| Compound | Case | Method | Remark | Result |
|---|---|---|---|---|
| surface reaction CH₃OH_ads → CH₃_ads + OH_ads on Rh(111) with a F precoverage of 11.9 × 10¹⁴ atoms/cm² | surface cell area 1.01 nm² | harmonic transition-state theory on rev-vdW-DF2 | this method missed its lab check on clean surfaces' barriers | log₁₀ of the forward rate constant kf (s⁻¹) at 200 °C -17.3; log₁₀ of the forward rate constant kf (s⁻¹) at 300 °C -11.9; log₁₀ of the forward rate constant kf (s⁻¹) at 400 °C -8.1; common logarithm of the rate constant of the back reaction in s⁻¹ per site, at 300 °C and unit coverages -2.4; log10 of the reactive sticking coefficient at 300 °C, neglecting site blocking by the layer -17.0 |
| sphalerite-type GaN with Li and Hf occupying 8.33% and 16.7% of the cation sublattice, respectively | zero stress, one Ga₃₆Hf₈Li₄N₄₈ special quasirandom structure (SQS) | r2SCAN+rVV10 | - | volume per cation site 23.88 Å^3 |
| bond cleavage in HCOOH* yielding CHOH* and O* on the (101̄5) facet of Ru after preadsorption of 1.8 C5H4Et per nm² | surface cell area 1.69 nm² | optB88-vdW//rev-vdW-DF2 | the same calculation in rev-vdW-DF2 missed its lab check on clean surfaces' barriers | ETS − E(separately adsorbed products) 1.64 eV |
| amorphous In-Ga-Zn oxide (In:Ga:Zn = 1:1:2) | O atom (neighbours Zn at 1.90 Å (which has 4 O), Zn at 2.02 Å (4 O), In at 2.11 Å (6 O), In at 2.20 Å (6 O)), defect-free, quenched sample 7, 1 eV broadening, energy scale calibrated to ZnO's measured peak | r2SCAN with half a core hole | not checked against measurements; a learned potential made the glass | maximum cross-section σ_max of the 1st of 2 O K-edge absorption peaks 0.97 Mb; σ_peak (O K-edge, 2nd of 2 peaks) 1.21 Mb |